{"formula": "rock-salt cadmium sulfide", "case": "biaxially strained by +1% in the (001) plane", "xc": "PBEsol", "E_strained − E_unstrained [meV per atom]": 1.696, "mean in-plane stress σ∥ (positive = tensile) [GPa]": 1.476}
{"formula": "Al3NPAs", "sg": "Imm2, orthorhombic", "case": "-1% [010] uniaxial strain", "xc": "vdW-DF-C09", "E_strained − E_unstrained [meV per atom]": 0.739, "uniaxial normal stress (compression negative) [GPa]": -1.370}
{"formula": "silica", "sg": "C2, monoclinic", "case": "-1.5% [100] uniaxial strain", "xc": "PBEsol", "E_strained − E_unstrained [meV per atom]": 0.681, "uniaxial normal stress (compression negative) [GPa]": -0.826}
{"formula": "AlSiCN", "sg": "P3m1, trigonal", "case": "-1.6% [11-20] uniaxial strain", "xc": "r2SCAN", "E_strained − E_unstrained [meV per atom]": 3.775, "uniaxial normal stress (compression negative) [GPa]": -7.202}
{"formula": "calcium gold copper phosphide Ca2AuCuP2", "sg": "P-6m2, hexagonal", "case": "biaxially strained by +0.5% in the (10-10) plane", "xc": "HSE06", "E_strained − E_unstrained [meV per atom]": 0.436, "mean in-plane stress σ∥ (positive = tensile) [GPa]": 0.676}
{"formula": "CdIn4P4Se", "sg": "R3m", "case": "+3.6% shear strain between [1-100] and [11-20]", "xc": "SevenNet-0 (machine-learned potential)", "E_strained − E_unstrained [meV per atom]": 2.898, "shear stress τ [GPa]": 0.918}
{"formula": "2H-CrS2", "sg": "P63/mmc", "case": "+1.8% shear strain between [11-20] and [0001]", "xc": "PET-MAD-S 1.6+D3(BJ) (machine-learned potential)", "E_strained − E_unstrained [meV per atom]": 0.226, "shear stress τ [GPa]": 0.225}
{"formula": "Zn2Hg4Se5Te", "sg": "P3m1, trigonal", "case": "biaxially strained by +3% in the (10-10) plane, cell otherwise fixed", "xc": "Stillinger-Weber (force field)", "E_strained − E_unstrained [meV per atom]": 17.95, "mean in-plane stress σ∥ (positive = tensile) [GPa]": 3.392}
{"formula": "gallium aluminum nitride Ga3AlN4", "sg": "P-43m, cubic", "case": "+0.8% [001] uniaxial strain", "xc": "r2SCAN", "E_strained − E_unstrained [meV per atom]": 0.386, "uniaxial normal stress (compression negative) [GPa]": 1.458}
{"formula": "Cs5F4Cl", "sg": "C2/m, monoclinic", "case": "shear strain of +2.25% between the [100] and [010] directions", "xc": "PBEsol", "E_strained − E_unstrained [meV per atom]": 0.615, "shear stress τ [GPa]": 0.301}
{"formula": "silver tin lead bromide Ag2SnPbBr6", "sg": "Cm, monoclinic", "case": "biaxially strained by -1% in the (001) plane", "xc": "LDA", "E_strained − E_unstrained [meV per atom]": 0.569, "mean in-plane stress σ∥ (positive = tensile) [GPa]": -0.274}
{"formula": "KPtO6I", "sg": "P312, trigonal", "case": "biaxially strained by +1.5% in the (11-20) plane, cell otherwise fixed", "xc": "MACE-MPA-0+D3(BJ) (machine-learned potential)", "E_strained − E_unstrained [meV per atom]": 2.552, "mean in-plane stress σ∥ (positive = tensile) [GPa]": 1.679}
{"formula": "cesium molybdenum fluoride Cs2MoF5", "sg": "P4/mmm, tetragonal", "case": "biaxially strained by +1.5% in the (001) plane, cell otherwise fixed", "xc": "PET-OMat-S (machine-learned potential)", "remark": "not the ground state", "E_strained − E_unstrained [meV per atom]": 1.144, "mean in-plane stress σ∥ (positive = tensile) [GPa]": 0.480}
{"formula": "alpha-NaFeO2-type SrHfN2", "case": "biaxially strained by +2% in the (0001) plane", "xc": "PBEsol", "E_strained − E_unstrained [meV per atom]": 12.66, "mean in-plane stress σ∥ (positive = tensile) [GPa]": 7.184}
{"formula": "HfZrS2Se2", "sg": "Cm", "case": "+1% uniaxial strain along [010]", "xc": "rVV10", "E_strained − E_unstrained [meV per atom]": 0.846, "uniaxial normal stress (compression negative) [GPa]": 1.105}
{"formula": "Sr2MnO2Cl2", "sg": "I4/mmm, tetragonal", "case": "+1.6% [001] uniaxial strain", "xc": "PET-OMat-S (machine-learned potential)", "E_strained − E_unstrained [meV per atom]": 0.823, "uniaxial normal stress (compression negative) [GPa]": 0.808}
{"formula": "BaLaZn2Si2", "sg": "P-3m1", "case": "-1% biaxial strain in the (0001) plane", "xc": "SevenNet-l3i5 (machine-learned potential)", "E_strained − E_unstrained [meV per atom]": 1.586, "mean in-plane stress σ∥ (positive = tensile) [GPa]": -1.051}
{"formula": "Y2H2SeS3", "sg": "Pm, monoclinic", "case": "-0.75% [010] uniaxial strain", "xc": "PET-OMat-S+D3(BJ) (machine-learned potential)", "E_strained − E_unstrained [meV per atom]": 0.260, "uniaxial normal stress (compression negative) [GPa]": -0.530}
{"formula": "La4N2S3", "sg": "C2/c, monoclinic", "case": "+3% [010] uniaxial strain", "xc": "PET-MAD-S 1.6 (machine-learned potential)", "E_strained − E_unstrained [meV per atom]": 6.006, "uniaxial normal stress (compression negative) [GPa]": 2.632}
{"formula": "Li2Nb2Se3S", "sg": "P3m1", "case": "+1.5% uniaxial strain along [11-20]", "xc": "PBEsol", "E_strained − E_unstrained [meV per atom]": 1.754, "uniaxial normal stress (compression negative) [GPa]": 2.169}
{"formula": "InAl3P2As2", "sg": "Amm2, orthorhombic", "case": "+3.6% axial strain along [100] at fixed cross-section", "xc": "PET-OMat-S (machine-learned potential)", "E_strained − E_unstrained [meV per atom]": 11.27, "uniaxial normal stress (compression negative) [GPa]": 4.165}
{"formula": "hexagonal gallium(III) sulfide", "sg": "P61, hexagonal", "case": "biaxially strained by +2% in the (0001) plane, cell otherwise fixed", "xc": "r2SCAN", "E_strained − E_unstrained [meV per atom]": 4.060, "mean in-plane stress σ∥ (positive = tensile) [GPa]": 1.385}
{"formula": "In3GaPSb3", "sg": "Pm, monoclinic", "case": "shear strain of +3% between the [001] and [010] directions", "xc": "HSE06", "E_strained − E_unstrained [meV per atom]": 2.687, "shear stress τ [GPa]": 0.883}
{"formula": "cesium lithium thallium chloride Cs2LiTlCl6", "sg": "Fm-3m, cubic", "case": "biaxially strained by +0.5% in the (001) plane", "xc": "AM05", "E_strained − E_unstrained [meV per atom]": 0.079, "mean in-plane stress σ∥ (positive = tensile) [GPa]": 0.115}
{"formula": "hafnium tin platinum sulfide HfSn2PtS8", "sg": "C2/m, monoclinic", "case": "biaxially strained by -3% in the (100) plane", "xc": "PET-OMAD-S (machine-learned potential)", "E_strained − E_unstrained [meV per atom]": 9.335, "mean in-plane stress σ∥ (positive = tensile) [GPa]": -2.427}
{"formula": "TlGaSSe", "sg": "C2/m, monoclinic", "case": "+3% [100] uniaxial strain", "xc": "SCAN+rVV10", "E_strained − E_unstrained [meV per atom]": 3.393, "uniaxial normal stress (compression negative) [GPa]": 1.388}
{"formula": "tritin tetroxide", "sg": "P21/c, monoclinic", "case": "+1% [001] uniaxial strain", "xc": "LDA", "E_strained − E_unstrained [meV per atom]": 0.375, "uniaxial normal stress (compression negative) [GPa]": 0.861}
{"formula": "calcium indate", "sg": "Cmcm, orthorhombic", "case": "biaxially strained by +1.5% in the (100) plane", "xc": "r2SCAN", "E_strained − E_unstrained [meV per atom]": 5.733, "mean in-plane stress σ∥ (positive = tensile) [GPa]": 4.755}
{"formula": "TiCo2Pt", "sg": "P4/mmm", "case": "-0.75% biaxial strain in the (001) plane", "xc": "EAM (force field)", "remark": "doubtful: it relaxed to a cell whose proportions differ from the given one's by over 8%", "E_strained − E_unstrained [meV per atom]": 0.658, "mean in-plane stress σ∥ (positive = tensile) [GPa]": -1.068}
{"formula": "niobium rhodium germanide NbRhGe", "sg": "F-43m, cubic", "case": "+1.5% [110] uniaxial strain", "xc": "PBEsol", "E_strained − E_unstrained [meV per atom]": 2.414, "uniaxial normal stress (compression negative) [GPa]": 3.185}
{"formula": "rubidium lithium cadmium oxide RbLiCd3O4", "sg": "Cm, monoclinic", "case": "+0.5% [010] uniaxial strain", "xc": "r2SCAN", "E_strained − E_unstrained [meV per atom]": 0.086, "uniaxial normal stress (compression negative) [GPa]": 0.351}
{"formula": "Ag2CdGeSeTe3", "sg": "Cm", "case": "+2% uniaxial strain along [100], other dimensions held", "xc": "r2SCAN", "E_strained − E_unstrained [meV per atom]": 2.473, "uniaxial normal stress (compression negative) [GPa]": 1.270}